Simulation summary

## Er₂O₂Se in P3̄m1
PBEsol results
density of states within about 0.2 eV of the Fermi energy: 2.712 states/eV per atom
spin polarization around the Fermi energy: -95.72 %
largest local spin magnetic moment μ_spin: 2.775 Bohr magnetons

## Pd₂Ni₃GeSi₃ in Amm2
vdW-DF3-opt2 results
density of states within about 0.2 eV of the Fermi energy: 0.340 states/eV per atom

## MoRuAl₄(100) slab in Cmmm, 4.5 Å film
vdW-DF-C09 results
density of states within about 0.2 eV of the Fermi energy: 0.932 states/eV per atom

## GaGe₂Bi, (110) thin film, about 8 Å thick, with Sb for the outermost Bi
MS-B86bl results
density of states within about 0.2 eV of the Fermi energy: 0.195 states/eV per atom

## YbPb in P4/mmm
r²SCAN+SOC results
remark: doubtful
density of states within about 0.2 eV of the Fermi energy: 3.519 states/eV per atom
Fermi-surface average of vF: 1.053 10⁵ m/s

## Au₄Al(110) slab in I4/m, 10.2 Å film
SCAN+rVV10 results
remark: doubtful
density of states within about 0.2 eV of the Fermi energy: 0.241 states/eV per atom

## LaIrRhSnP(100) slab in P4/nmm, 4.1 Å film
r²SCAN+SOC results
density of states within about 0.2 eV of the Fermi energy: 0.579 states/eV per atom

## Ba₂MoO₄ in I4/mmm
OFR2 results
density of states within about 0.2 eV of the Fermi energy: 0.413 states/eV per atom

## Nb3Ru4Cu in I4/mmm, (100) surface, 8.8 Å film
HISS results
density of states within about 0.2 eV of the Fermi energy: 0.422 states/eV per atom

## BaRuCoO5 in C2/c, (110) surface, 10.4 Å film
WC results
remark: doubtful
density of states within about 0.2 eV of the Fermi energy: 0.652 states/eV per atom
spin polarization around the Fermi energy: -23.35 %
largest local spin magnetic moment μ_spin: 2.462 Bohr magnetons

## Nb₅Mn₄Ru(110) slab in P4/mmm, 6.5 Å film
PBEsol results
density of states within about 0.2 eV of the Fermi energy: 0.966 states/eV per atom
spin polarization around the Fermi energy: -36.02 %
largest local spin magnetic moment μ_spin: 1.792 Bohr magnetons

## L12 TaIr₃(311) slab, 4.7 Å film
HSE06 results
density of states within about 0.2 eV of the Fermi energy: 0.455 states/eV per atom

## HfPdCuSi₂ in I4̄m2
v2-sregTM results
density of states within about 0.2 eV of the Fermi energy: 0.265 states/eV per atom

## Ti₂HfMoC₄ in C2/m
r2SCAN results
density of states within about 0.2 eV of the Fermi energy: 0.317 states/eV per atom

## MgZr₄Rh₅ in P4/mmm
r²SCAN+rVV10 results
density of states within about 0.2 eV of the Fermi energy: 0.783 states/eV per atom

## InBi in P6̄m2
LDA results
density of states within about 0.2 eV of the Fermi energy: 0.528 states/eV per atom
Fermi-surface average of vF: 10.36 10⁵ m/s

## ZrTiSn(001) slab in P4/nmm, 7.7 Å film
v2-sregTM results
density of states within about 0.2 eV of the Fermi energy: 0.754 states/eV per atom

## Ca₃Mg₂In₃(010) slab in Immm, 12.3 Å film
PBEsol results
density of states within about 0.2 eV of the Fermi energy: 0.635 states/eV per atom

## Ga(010) slab in Cmcm, 16.0 Å film
PBEsol results
density of states within about 0.2 eV of the Fermi energy: 0.382 states/eV per atom

## YRuSn3 in I4mm, (100) surface, 7.0 Å film
mBEEF results
remark: doubtful: the cell's symmetry or starting geometry may have kept it from a lower structure
density of states within about 0.2 eV of the Fermi energy: 0.642 states/eV per atom

## MnNiCu₂(100) slab in I4/mmm, 3.5 Å film
PBEsol results
density of states within about 0.2 eV of the Fermi energy: 0.592 states/eV per atom
spin polarization around the Fermi energy: -40.57 %
largest local spin magnetic moment μ_spin: 3.827 Bohr magnetons

## Fe₃Pt₂Ni₅ in P4/mmm
r2SCAN results
density of states within about 0.2 eV of the Fermi energy: 0.965 states/eV per atom
spin polarization around the Fermi energy: -64.82 %
Hill shear modulus: 58.24 GPa
VRH-averaged elastic modulus E: 159.8 GPa
stiffness matrix element C11: 292.3 GPa
stiffness matrix element C12: 131.8 GPa

## Au2Sb in P63/mmc, (0001) surface, 12.8 Å film
rVV10 results
density of states within about 0.2 eV of the Fermi energy: 0.454 states/eV per atom

## Ni₂Al₅, (001) thin film, about 10 Å thick, with In for the outermost Al
PBEsol results
remark: doubtful
density of states within about 0.2 eV of the Fermi energy: 0.387 states/eV per atom

## HfZrCoSi₂ in I4̄m2
r2SCAN results
density of states within about 0.2 eV of the Fermi energy: 0.524 states/eV per atom
spin polarization around the Fermi energy: 33.70 %
largest local spin magnetic moment μ_spin: 1.353 Bohr magnetons

## ScNiSn in P-62m
PBEsol results
density of states within about 0.2 eV of the Fermi energy: 0.351 states/eV per atom

## Pd2NiGe4 in R-3m, (11-20) surface, 5.8 Å film
HSE12s results
remark: doubtful
density of states within about 0.2 eV of the Fermi energy: 0.286 states/eV per atom

## SrIr₂In₂(100) slab in I4/mmm, 6.7 Å film
PBEsol results
density of states within about 0.2 eV of the Fermi energy: 0.449 states/eV per atom

## Ra₂SrPtO₆(110) slab in Fm3̄m, 9.1 Å film
HSE06 results
density of states within about 0.2 eV of the Fermi energy: 0.284 states/eV per atom

## V3CoNi2 in P4/mmm, (110) surface, 3.5 Å film
r2SCAN results
density of states within about 0.2 eV of the Fermi energy: 1.326 states/eV per atom

## Ba₃Ag₂Sn₂(010) slab in C2/m, 12.4 Å film
HSE12 results
density of states within about 0.2 eV of the Fermi energy: 0.385 states/eV per atom

## SrAgGe₃ in I4mm
MS-B86bl results
density of states within about 0.2 eV of the Fermi energy: 0.269 states/eV per atom